Computed values

Within MACE-MPA-0 (machine-learned potential), Cd3HgSe2Te2 (Pmm2, orthorhombic) ((001) biaxial strain, ε = -2%) is found to have a total energy per atom referenced to zero strain of 3.072 meV per atom and an average in-plane stress (tensile positive) of -0.739 GPa.